Computed values

tritantalum pentanitride (Ta3N5) (No. 63), Cu substituting for Ta, 8f Wyckoff site, 6 N neighbours, mean distance 2.09 Å by r2SCAN -> minimum Cu–N interatomic distance in charge state +2 1.80 Å, magnitude of the Cu displacement from its lattice site for defect charge +2 0.55 Å, minimum Cu–N interatomic distance in charge state +1 1.82 Å, magnitude of the Cu displacement from its lattice site for defect charge +1 0.55 Å, minimum Cu–N interatomic distance in charge state -3 1.95 Å, magnitude of the Cu displacement from its lattice site for defect charge -3 0.21 Å